We ran r²SCAN on CHf₇O₁₆ (#4) and found that its elastic shear modulus is 82 GPa and its Young's modulus is 203 GPa.